Simulation summary

When α-SnO (space group P4/nmm) (-0.8% biaxial strain in the (100) plane) is calculated with PBE+D3(BJ), the c-axis length is 4.710 Å, the D$_{calc}$ is 6.448 g/cm^3, the nearest-neighbor distance averaged over all atoms is 2.237 Å, the shortest O–X distance (X in the first shell) is 2.237 Å, the maximum first-shell O–neighbour separation r$_{max}$ is 2.248 Å and the lattice strain perpendicular to the (100) planes is 0.808 %. Measurements on unstrained SnO (P4/nmm) find a density of 6.45 g/cm³ (given as specific gravity). Measurements on unstrained SnO (black, litharge type, P4/nmm) find a = 3.803, c = 4.838 Å.
We ran LDA on monoclinic Mo$_{3}$Ru$_{3}$Al$_{5}$ (space group Cm, No. 8) ((001)-plane biaxial strain: -1.2%) and found that its density of electronic states g(E) within roughly 0.4 eV on either side of the Fermi level is 0.702 states/eV per atom, its E$_{strain}$ is 3.292 meV atom⁻¹ and its mean in-plane stress σ$_{∥}$ (positive = tensile) is -3.322 GPa.
We ran GFN1-xTB (tight binding) on tetragonal ordered CuCl$_{0.8}$Br$_{0.2}$ (space group I4/mmm, No. 139) (remark: without LO-TO splitting) and found that its highest Γ-point phonon frequency is 247 cm-1.
When GeSi2O6 (space group C2) (-0.75% uniaxial strain along [001]) is calculated with PBE, the CBM effective mass is 0.54 m_e.
When orthorhombic SrCaMn$_{2}$O$_{5}$ (space group Pmmm, No. 47) is calculated with PET-OMat-S (machine-learned potential), the average volume per atom is 12.9 Å³/atom.
We ran CHGNet 0.3.0 (machine-learned potential) on wurtzite GaSb (space group P63mc) and found that its elastic tensor component C$_{44}$ is 2.45 GPa, its VRH Poisson's ratio is 0.384, its H$_{V}$ (empirical estimate) is 1.002 GPa, its polycrystalline longitudinal sound velocity is 2.573 km/s, its transverse acoustic velocity v$_{T}$ in polycrystalline form is 1.116 km/s and its elastic-constant Debye temperature T$_{D}$ is 121.0 K. In the lab, GaSb (F-43m) shows a longitudinal speed of sound of 4.3 km/s, a transverse speed of sound of 2.52 km/s and a Debye temperature of 265 K. In the lab, GaSb (sphalerite, F-43m) shows a Poisson's ratio of 0.3. In the lab, GaSb (zincblende, F-43m) shows a hardness of 450 kgf/mm².
We ran LDA on orthorhombic MgSb (space group Pbca, No. 61) and found that its D$_{calc}$ is 4.440 g/cm^3, its nearest-neighbor distance averaged over all atoms is 2.803 Å, its cell parameter a is 6.216 Å, its lattice parameter b is 8.396 Å, its c-axis length is 8.375 Å and its mean distance between the magnesium site and the 5 closest atoms is 2.923 Å.
When rhombohedral KTiSe$_{2}$ (space group R3m, No. 160) ((0001)-plane biaxial strain: -4.5%) is calculated with AM05, the total magnetic moment per atom is 0.00 μ_B/atom.
When Cr2CoPb (space group Fm-3m) (on the lattice of Cr2CoGa) is calculated with PBE (remark: doubtful), the density of electronic states g(E) within roughly 0.2 eV on either side of the Fermi level is 1.226 states/eV per atom, the spin polarization ratio near the Fermi energy is 41.22 % and the largest atomic spin magnetic moment is 2.364 Bohr magnetons.
We ran r²SCAN on tetragonal Th$_{2}$Al (space group I4/mcm, No. 140) (remark: without LO-TO splitting) and found that its highest Γ-point phonon frequency is 272 cm-1.
We ran PBE0 on cubic ordered Ba$_{0.5}$Ca$_{0.5}$HfO$_{3}$ (space group Fm$\bar{3}$m, No. 225) and found that its computed smallest direct gap is 6.052 eV.
When a sheet of As2Se3 (+1.2% uniaxial strain in its plane, at right angles to a shortest lattice vector) is calculated with PBE, the E$_{strain}$ is 0.241 meV atom⁻¹ and the in-plane uniaxial stress (+ tensile, − compressive) is 0.207 N/m.